First-principles data

With DFT (r2SCAN), we obtain for the complex of substitutional Pt_Ni with off-centre O_Ni in Ni1 Si1 (space group Pnma) (MnP type structure, 96-site supercell, 2.84 Å apart, on lattice sites 2.65 Å apart, sharing 1 host neighbour, O beside 3 Si) a closest O-Si contact of 1.75 Å and an off-center displacement of O of 1.19 Å.
With DFT (r2SCAN), we obtain for Oᵢ in C2 Si1 Ti3 (space group P6₃/mmc) (another low site, O next to 3 Si and 2 Ti, 1.77 Å from the nearest ideal Si site) a closest O-Si contact of 1.95 Å and a closest O-Ti contact of 2.07 Å.